Calculated properties

DFT-PBEsol gives the Ge$_\text{Ga}$ defect (4-fold site) in orthorhombic Al$_4$Ga$_3$AgCa$_2$ (C222) (on 1 of 9 sublattice sites) (remark: doubtful: it relaxed to a cell whose proportions differ from the given one's by over 8%) a substitutional energy of 0.1 eV.

DFT-PBEsol gives a neutral O interstitial in Na2ZrF6 (P-31m) (27-atom cell) a largest displacement of a host atom of 1.067 Å.

DFT-HSE06 gives Sc3RhAl3Sn2 (P-62m) a computed band gap of 0.0 eV.

DFT-PBEsol predicts that Ca2Cu2CoO2S2 (I4/mmm) has a V/N of 14 Å^3/atom.